Computed values

ordered Hf0.5Zr1.5PbAs (P3m1, no. 156) by DFT-HSE06 → calculated electronic band gap 0.00 eV
La2TaPt4Si3 (P-4m2, no. 115) by vdW-DF3-opt2 → formation enthalpy -0.98 eV atom⁻¹
W5Mo4 (I4/mmm, no. 139), +3% [110] uniaxial strain by PET-OMAD-S (machine-learned potential) → total energy per atom referenced to zero strain 11.77 meV per atom, longitudinal stress in uniaxial tension (+) or compression (−) 8.131 GPa
C6H2B2Cl2Se4 (P-1, no. 2) by HSE06+D3(BJ) → calculated smallest direct gap 3.945 eV
CaBi2SnO6 (R3, no. 146) by SevenNet-l3i5 (machine-learned potential) → G_VRH 29.38 GPa, isotropic Young's modulus in the Voigt–Reuss–Hill (VRH) scheme 78.42 GPa, elastic stiffness c11 142.3 GPa, elastic stiffness c12 93.35 GPa, elastic stiffness c13 42.60 GPa, elastic stiffness c33 101.2 GPa
Ta3TiC4 (Pm-3m, no. 221) by DFT-PBEsol → V/N 10.7 Å^3/atom
ordered Ba0.5Sr0.5HfO3 (P4/mmm, no. 123) by DFT-r2SCAN → formation enthalpy -3.74 eV atom⁻¹
FeIr2Ga3 (P4/mmm, no. 123) by DFT-r2SCAN (remark: without LO-TO splitting) → highest phonon wavenumber at q = 0 (without LO–TO splitting) 273 cm⁻¹
Sc2AuTl (P4/mmm, no. 123) by vdW-DF3-opt1 → electronic DOS in a window of about ±0.2 eV centered on the Fermi energy 0.849 states/eV per atom, mean Fermi speed 3.330 10⁵ m/s
Sc6Co3AsP2 (C2, no. 5), under an applied pressure of 10 GPa by BEEF-vdW → electronic DOS in a window of about ±0.4 eV centered on the Fermi energy 0.668 states/eV per atom
V2CO (P63/mmc) by DFT-PBEsol → elastic stiffness c33 455.0 GPa, elastic stiffness c44 95.06 GPa, Poisson's ratio (Hill) 0.314, isotropic aggregate VP 8.429 km s⁻¹, transverse elastic wave velocity in the polycrystal 4.389 km s⁻¹, elastic Debye temperature θD 703.8 K
Au3Ge (P63/mmc, no. 194) by DFT-PBEsol → V/N 17.3 Å^3/atom
CoB (cobalt monoboride) (P-6m2, no. 187), keeping the RuB lattice by WC → net spin moment 0.19 μB/atom
MnFeB8 (P2/m, no. 10) by DFT-PBEsol → bulk modulus B 290 GPa
pyrite-type SiN2, biaxially strained by +1.2% in the (001) plane by DD-PBE0 → calculated smallest direct gap 7.391 eV
Ag5F4Br (I4/m, no. 87) by DFT-r2SCAN → photon energy at which the absorption coefficient reaches 10 μm⁻¹ 2.611 eV, reflectance at 589 nm 17.09 %, n at 589 nm 2.401, optical extinction coefficient at a wavelength of 589 nm 0.132, n at 193 nm 1.666, optical extinction coefficient at a wavelength of 193 nm 0.805
AgCuPS4 (I-4) by mBEEF → calculated electronic band gap 0.00 eV
ordered Sn0.25Ge0.5Si0.25O2 (P-4, no. 81) by MACE-MPA-0 (machine-learned potential) → formation enthalpy -2.00 eV atom⁻¹
Y6AsP4Bi (C2/m, no. 12), -0.8% [001] uniaxial strain by DFT (LDA) → electronic DOS in a window of about ±0.4 eV centered on the Fermi energy 0.160 states/eV per atom
Ti4MoCu3 (P4/mmm), -2.4% uniaxial strain along [100] by DFT-r2SCAN → electronic DOS in a window of about ±0.2 eV centered on the Fermi energy 0.791 states/eV per atom, spin polarisation near the Fermi level 2.94 %, largest atomic spin magnetic moment 0.757 μ_B, total energy per atom referenced to zero strain 3.502 meV per atom, longitudinal stress in uniaxial tension (+) or compression (−) -2.705 GPa
Nb11Ru (Immm, no. 71), +3% [010] uniaxial strain by DFT-r2SCAN → unit-cell parameter a 4.618 Å, length of lattice vector b 6.752 Å, c lattice constant 13.64 Å, crystallographic density Dx 8.771 g cm⁻³, mean nearest-neighbor separation 2.803 Å, d_min(Nb–first shell) 2.783 Å
FeB-type manganese monoboride (Pnma, no. 62), +1.5% (010) biaxial strain, out-of-plane dimension fixed by r2SCAN-L → calculated electronic band gap 0.00 eV [experiment: unstrained MnB (Pnma): band gap 0 eV (a metal, no gap)]
UCo2Si2 (P4/nmm, no. 129) by DFT-PBEsol → transverse elastic wave velocity in the polycrystal 2.517 km s⁻¹, elastic Debye temperature θD 351.8 K
GaAl4N2As3 (I-4m2, no. 119), under an applied pressure of 6 GPa by HISS → calculated electronic band gap 0.36 eV